With vdW-DF-cx, we obtain for a neutral H interstitial (H_i) in cubic ZrIr7 [Fm-3m, No. 225] (supercell of 32 atoms, under iridium-rich conditions) (remark: doubtful: it includes the strain energy of another functional's geometry) a defect formation energy of 0.44 eV. With PET-OMat-S (machine-learned potential), we obtain for a neutral Ti antisite on the Co site (TiCo) in tetragonal Ti2Ta2Co [I4/mmm, No. 139] (25-atom cell, chemical potentials of the pure elements) (remark: doubtful: it relaxed to a cell whose proportions differ from the given one's by over 8%) a defect formation energy of 1.55 eV. Calculations on a neutral Ti interstitial in Ti5Te8 [C2/m] (26-atom cell, Te-rich) with r²SCAN+SOC (remark: doubtful: it includes the strain energy of another functional's geometry) yield a defect formation energy of 1.73 eV. With r2SCAN, we obtain for a neutral vacant O site (VO) in tetragonal BiSO [I4/mmm, No. 139] (30-atom cell, chemical potentials of the pure elements) a defect formation energy of 3.61 eV. Calculations on a neutral vacant Hf site (Va_Hf) in rhombohedral Hf2Nb2VC5 [R-3m, No. 166] (40-atom cell, chemical potentials of the pure elements) with mBEEF (remark: doubtful: it includes the strain energy of another functional's geometry) yield a defect formation energy of 7.74 eV. With PBEsol, we obtain for a neutral H interstitial (H_i) in tetragonal sodium thioantimonate (32-atom cell, chemical potentials of the pure elements) a defect formation energy of 0.78 eV. Calculations on a neutral Hf self-interstitial (Hf_i) in orthorhombic Hf5Sb3 [Fmmm, No. 69] (supercell of 32 atoms, under hafnium-rich conditions) with r2SCAN yield a defect formation energy of 4.97 eV. With PBEsol, we obtain for a neutral vacant Y site (VY) in rhombohedral YRh4Ga2Al [R-3m, No. 166] (32-atom cell, chemical potentials of the pure elements) a defect formation energy of 2.92 eV. Calculations on a neutral Si antisite on the Au site (SiAu) in rhombohedral Pd2AuSi4 [R-3m, No. 166] (28-atom cell, chemical potentials of the pure elements) with HSE06 (remark: doubtful: it includes the strain energy of another functional's geometry) yield a defect formation energy of 0.73 eV. With PBEsol, we obtain for a neutral Sr-on-La antisite (site 2 of 3) in SrLa5In6 [Immm] (24-atom cell, from the pure elements) a defect formation energy of 0.26 eV. Calculations on a neutral vacant W site (VW) (next to 3 Ti and 11 W) in rhombohedral TiW6 [R-3m, No. 166] (supercell of 28 atoms, under titanium-rich conditions) with r2SCAN yield a defect formation energy of 4.95 eV. Calculations on a neutral Al antisite on the Y site (AlY) in orthorhombic YNi4Al [Cmmm, No. 65] (36-atom cell, chemical potentials of the pure elements) with SOGGA (remark: doubtful: it includes the strain energy of another functional's geometry) yield a defect formation energy of 1.85 eV.